First-principles data

r²SCAN+rVV10 predicts that BaHgBr4 in I41/a has a volume of 34.5 Å³/atom.

r²SCAN gives Hf2TiCu2Zn5 in P4/mbm a volume of 15.2 Å³/atom.

r²SCAN+rVV10 gives RaPb5S6 in C2/m a volume of 27.8 Å³/atom.

r²SCAN+U predicts that Cs3NpF7 in Cm has a volume of 24.5 Å³/atom.